When ScBiS₃ (P2₁/m) is calculated with r2SCAN meta-GGA, the energy of formation is -1.3 eV per atom.
When Rb2AgBiCl6 (I4/m) is calculated with r2SCAN+D3(BJ)-ATM, the energy of formation is -1.6 eV per atom.
When Ti3Sn2N5 (C2/m) is calculated with GGA-PBEsol, the energy of formation is -0.7 eV per atom.
We ran r2SCAN+rVV10 on MnVSn2Se8 (P-1) (remark: not the ground state) and found that its energy of formation is -0.5 eV per atom.
When InGa₃V₄O₁₆ (C2) is calculated with HSE06 hybrid DFT, the energy of formation is -2.1 eV per atom.
We ran r2SCAN meta-GGA on Tl2HgSnTe4 (I-42m) and found that its energy of formation is -0.3 eV per atom.
We ran rev-vdW-DF2 on GeAsF₅ (P1) and found that its energy of formation is -2.1 eV per atom.
We ran vdW-DF2 on Sc₆Ru₅Ag (Immm) (remark: doubtful: it includes the strain energy of another functional's geometry) and found that its energy of formation is -0.6 eV per atom.
When Ba₃Au₂In₇ (R3̄m) is calculated with r2SCAN+SOC (remark: doubtful: it includes the strain energy of another functional's geometry), the energy of formation is -0.6 eV per atom.
We ran MS-PBEl on KInSbH (R3m) (remark: doubtful: it includes the strain energy of another functional's geometry) and found that its energy of formation is -0.3 eV per atom.
We ran GGA-PBEsol on Sc₅Se₄S (I4/m) and found that its energy of formation is -1.8 eV per atom.
We ran HSE06 hybrid DFT on La₂Fe₂P₂N (C2/m) (remark: doubtful: it includes the strain energy of another functional's geometry) and found that its energy of formation is -0.7 eV per atom.
When ScIn₂Al₂N₅ (Cm) is calculated with r2SCAN+SOC, the energy of formation is -1.0 eV per atom.
When BeSb₂ (C2/c) is calculated with HSE06 hybrid DFT, the energy of formation is 0.0 eV per atom.
When Hf₂VSe₃Te₃ (Cm) is calculated with rVV10, the energy of formation is -0.8 eV per atom.
We ran AM05 on Sc₂Pd₂Ge (C2/c) (remark: doubtful: it includes the strain energy of another functional's geometry) and found that its energy of formation is -0.9 eV per atom.